formula	symmetry	system	theory	remark	substitutional energy [eV]
L12 NbRu3	Pm-3m, no. 221	zinc replacing niobium (Zn_Nb), sublattice concentration 1/8	r2SCAN+SOC	-	1.9
tetragonal GaAl2N3	P4/nmm, no. 129	phosphorus replacing nitrogen (P_N) (next to 5 Al and 1 Ga), sublattice concentration 1/24	DFT-LDA	doubtful: it includes the strain energy of another functional's geometry	5.9
rhombohedral Ti2S3	R-3, no. 148	phosphorus replacing sulfur (P_S), sublattice concentration 1/18	r2SCAN+SOC	doubtful: it includes the strain energy of another functional's geometry	1.4
cubic ZnSn2	Fm-3m, no. 225	lithium replacing zinc (Li_Zn), sublattice concentration 1/8	r2SCAN+SOC	doubtful	-0.8
Mg2YPd5	I4/mmm	In substituting for Mg, 1 in 8	rMS-RPBEl	doubtful: it includes the strain energy of another functional's geometry	0.0
CsCl-type PdIn	-	calcium replacing palladium (Ca_Pd), sublattice concentration 1/16	PET-MAD-S 1.6 (machine-learned potential)	-	0.8
orthorhombic TaPd2	Immm, no. 71	bismuth replacing tantalum (Bi_Ta), sublattice concentration 1/9	r2SCAN meta-GGA	-	1.8
trigonal TiTa3Nb2C3	P3m1, no. 156	tungsten replacing tantalum (W_Ta) (site 1 of 3), sublattice concentration 1/12	DFT (PBEsol)	-	0.5
tetragonal RbCuC2	P4_2/mmc, no. 131	strontium replacing rubidium (Sr_Rb), sublattice concentration 1/8	N12	doubtful: it includes the strain energy of another functional's geometry	0.0
Hf2Zr2N3	P-1	C substituting for N (next to 2 Hf and 4 Zr), 1 in 12	r2SCAN meta-GGA	-	1.5
L12 Pt3Sn	Pm-3m	Y substituting for Sn, 1 in 8	HSE06 hybrid DFT	-	-2.3
trigonal CV2	P-3m1, no. 164	chlorine replacing carbon (Cl_C), sublattice concentration 1/9	r2SCAN+SOC	doubtful	3.0
rhombohedral ZnSb2Te	R3m, no. 160	bromine replacing tellurium (Br_Te), sublattice concentration 1/7	BEEF-vdW	-	-0.4
pyrite-type PtN2	-	tin replacing platinum (Sn_Pt), sublattice concentration 1/8	HSE06 hybrid DFT	doubtful: it includes the strain energy of another functional's geometry	0.6
rhombohedral InGa6P7	R3m, no. 160	zinc replacing gallium (Zn_Ga) (site 1 of 6), sublattice concentration 1/18	r2SCAN+rVV10	-	0.9
tetragonal Y2NiN2	I4/mmm, no. 139	manganese replacing nickel (Mn_Ni), sublattice concentration 1/5	SevenNet-0 (machine-learned potential)	-	0.4
cubic MgCo	Fd-3m, no. 227	manganese replacing cobalt (Mn_Co) (site 1 of 2), sublattice concentration 1/12	SevenNet-l3i5 (machine-learned potential)	-	0.1
monoclinic MgHgZnTe3	Cm, no. 8	bismuth replacing mercury (Bi_Hg), sublattice concentration 1/6	r2SCAN+SOC	doubtful: it includes the strain energy of another functional's geometry	1.6
Mg2Zn2S3Se	R3m	Li substituting for Zn (next to 4 S), 1 in 8	PET-OMat-S (machine-learned potential)	-	-0.1
cinnabar-type HgSe	-	rhenium replacing mercury (Re_Hg), sublattice concentration 1/12	DFT (PBEsol)	-	2.2
trigonal Ti2Ge	P31m, no. 157	zinc replacing germanium (Zn_Ge) (site 1 of 2), sublattice concentration 1/9	DFT-LDA	doubtful: it includes the strain energy of another functional's geometry	2.1
cubic Y4AsSe3	Pm-3m, no. 221	gadolinium replacing yttrium (Gd_Y) (next to 2 As and 4 Se), sublattice concentration 1/16	DFT (PBEsol)	-	-0.1
rhombohedral Y5N	R-3m, no. 166	phosphorus replacing nitrogen (P_N), sublattice concentration 1/4	r2SCAN meta-GGA	-	0.7
KCaCl3	Cmcm	Na substituting for Ca, 1 in 6	MACE-MPA-0 (machine-learned potential)	-	3.3
trigonal Ac2PH2Br	P-3m1, no. 164	selenium replacing bromine (Se_Br), sublattice concentration 1/4	DFT (PBEsol)	-	1.2
tetragonal TaRu3Al2	P4/mmm, no. 123	hafnium replacing tantalum (Hf_Ta), sublattice concentration 1/4	MACE-MPA-0 (machine-learned potential)	-	-0.3
tetragonal Zn2GeO4	I4_1/amd, no. 141	indium replacing germanium (In_Ge), sublattice concentration 1/4	HSE06 hybrid DFT	doubtful: it includes the strain energy of another functional's geometry	3.2
orthorhombic CaRhIn4	Pmma, no. 51	zinc replacing indium (Zn_In) (next to 2 Ca, 8 In and 2 Rh), sublattice concentration 1/16	r2SCAN meta-GGA	-	0.3
tetragonal VWSn	I4/mmm, no. 139	tantalum replacing vanadium (Ta_V), sublattice concentration 1/10	optB88-vdW	doubtful: it includes the strain energy of another functional's geometry	0.3
trigonal Ti3AgS6	P-31c, no. 163	bromine replacing sulfur (Br_S), sublattice concentration 1/24	DFT (PBEsol)	-	0.0
tetragonal SiO2	I-42d, no. 122	gold replacing silicon (Au_Si), sublattice concentration 1/16	SevenNet-0+D3(BJ) (machine-learned potential)	-	10.9
trigonal MgYRh	P31m, no. 157	zirconium replacing yttrium (Zr_Y), sublattice concentration 1/9	r2SCAN meta-GGA	-	0.5